* HfZrN₃ [C2/m, no. 12]: GGA-PBEsol thermal pressure coefficient at 300 K (PBEsol) 4.60 MPa/K
* ScPtGe [Pnma]: GGA-PBEsol thermal pressure coefficient at 300 K (PBEsol) 3.72 MPa/K
* CaAlSiN₃ [Cc, no. 9]: GGA-PBEsol thermal pressure coefficient at 300 K (PBEsol) 2.17 MPa/K
* KGaTeO₅ [P1̄, no. 2]: GGA-PBEsol thermal pressure coefficient at 300 K (PBEsol) 2.10 MPa/K